Computed values

Formula, Case, Method, Remark, d(Ni–Cl) at the transition state for the bond being cleaved [angstrom], "Rigid-slab imaginary frequency at the first-order saddle point, given as a positive number [1/cm]", net QTAIM charge on the adsorbate in the transition state [e], Change in forward activation energy on including zero-point energy [eV]
reaction Ni(tmeda)Cl2* → Ni(tmeda)Cl* + Cl* on Al/Ni-terminated NiAl(110) precovered with 21.9 Ni per nm², "1.64 nm² cell, tmeda: tetramethylethylenediamine", rev-vdW-DF2, further bonds break past the saddle, 2.72, 27, -0.17, -0.03